Calculated properties

Formula & Space group & Case & Theory & Remark & Result \\
\hline
B diffusion along the Σ17 (530)[001] symmetric tilt grain boundary in bcc Mo & - & - & PBEsol & the same calculation in r2SCAN missed its lab check & Em(B_i) along [001] 2.50 eV; Em(B_i) along [3-50] 2.62 eV \\
amorphous SiO2 with 4.1 OH per nm² & - & band of the C-C stretch of CH3 bonded to C (mixed with the N-C stretch of CH2 bonded to C and N; the lower in wavenumber of 2 such; one mode per cell) at the reacting site after the step (O)2Hf(NEtMe)2* + H2O → (O)2Hf(NEtMe)(OH)* + HNEtMe (earlier: Hf(NEtMe)4 binds at O-H and loses NEtMe as HNEtMe, then the grafted group loses NEtMe as HNEtMe to another O-H), 1.5 nm² cell & rev-vdW-DF2 & not checked against measurements; one small patch, and a learned potential made the glass; the product may have lower forms & infrared intensity per cell for polarization perpendicular to the surface 1.0 km/mol \\
InGaZnO4 in the amorphous state & - & reaction In-O + HCl → In-Cl + H-O of one molecule with one In-O bond, at one 2.12 Å bond picked for a low transition state, with the attacked In bonded to 6 O, and the leaving O to 1 Zn and 2 In at angles of 116° and 138° to the bond, before the molecule comes & r2SCAN+rVV10 & a learned potential made the glass & atoms-in-molecules (AIM) charge on the In undergoing attack 1.94 e; Bader effective charge of the departing O atom -1.27 e \\
Zr & P63/mmc & in shear on (0001) along [2-1-10], other stresses relaxed & r²SCAN & - & frequency of the softest non-translational phonon mode in a small supercell under 15.8% shear strain (negative values denote imaginary modes) 1.56 THz \\
diamond cubic Si & Fd-3m & I on Si's site, charge +2, 1 unpaired electron & r²SCAN & - & off-centre shift of iodine relative to the lattice site 0.01 Å \\
2H-AlN & - & pair made of Al-site B and Al-site Mg (BAl–MgAl), charge -1, C1 symmetry, atom: the defect's B, with 4 N as neighbours & RPBE at r2SCAN's lattice & - & largest wavenumber from the one-atom partial Hessian (rest of the lattice frozen) 703 1/cm \\
reaction Si2H6* → 2 SiH3* on Co/Si-terminated CoSi(100) precovered with 3.4 CH2CHCH2 per nm² & - & surface cell area 1.17 nm² & rev-vdW-DF2 & not checked against measurements; the layer rearranges into a higher form than its reference, and a lower one may exist; an adsorbed state may be short-lived; it may split as it lands & energy of reaction with all species adsorbed separately -0.09 eV \\
reaction Rh(Me-amd)(CO)2* → Rh(Me-amd)(CO)* + CO* on Rh(111) precovered with 1.9 Me-amd per nm² & - & 1.57 nm² cell, Me-amd: N,N'-dimethylacetamidinate & r2SCAN+rVV10//rev-vdW-DF2 & the same calculation in rev-vdW-DF2 missed its lab check on clean surfaces' barriers; the slab's lower magnetic state isn't used & forward activation barrier from the adsorbed reactant 0.52 eV; apparent activation barrier, referenced to the gas-phase reactant -3.48 eV \\
Pt(acac)2/HCOOH thermal ALD process for Pt on Pt(111) & - & doses: 10 Pa for 2 s then 100 Pa for 10 s, with 5 s purges, acac: acetylacetonate & a mean-field microkinetic model on optB88-vdW//rev-vdW-DF2 (worse than guessing on published processes) & this model missed its lab check; the model has no sink for the precursor's carbon, so any that stays limits growth; no growth of Pt, with solid C favoured; that may be false, as this functional puts deposition too far uphill & net Pt gain per ALD cycle at a substrate temperature of 100 °C 0.00 atoms/nm²; net Pt gain per ALD cycle at a substrate temperature of 200 °C 0.00 atoms/nm² \\
hydroxylated (0001) surface of α-Al2O3 at a bridging OH coverage of 15.3 nm⁻² & - & band of the bend of OH bonded to two Al (the 2nd highest in wavenumber of 4 such; 2 modes per cell) at the reacting site after the step O-H* + MoF6 → O-MoF5* + HF, cell area 1.4 nm² & rev-vdW-DF2 & not checked against measurements; the product may have lower forms & infrared intensity per cell for polarization perpendicular to the surface 29 km/mol \\
gas-phase dissociative ionization e⁻ + CoCp(CO)(OH2) → CoCp(OH2)⁺ + CO + 2 e⁻ & - & - & B2GP-PLYP-D3(BJ)//ωB97X-D3(BJ) & not checked against measurements; a ground state's spin is unsure; spin-contaminated & thermochemical threshold Eth(0 K) 7.13 eV \\
Ga-doped polar orthorhombic Hf0.5Zr0.5O2 (Pca2₁) with Ga on 12.5% of cation sites and charge-compensating vacancies on 3.12% of O sites & - & polar-phase (111) in-plane lattice, ε∥ = +2%, this phase in its lowest-energy epitaxial orientation, single quasirandom Hf14Zr14Ga4O62 supercell & r²SCAN & not checked against measurements; the best-oriented polar phase is strongly distorted & shortest edge length of the pseudo-cubic unit cell 5.057 Å; intermediate axis length of the pseudocubic unit cell 5.124 Å; maximum pseudocubic lattice parameter 5.300 Å \\